Task: estimate the r²SCAN+U result for YCrF<sub>7</sub> in P2<sub>1</sub>/c, #14.
Answer: net magnetization 0.22 μB per atom

Q: What does DFT (r2SCAN) give for Nb2V4Sn3C3 in C2/c?
A: The net magnetization is 0.00 μB per atom.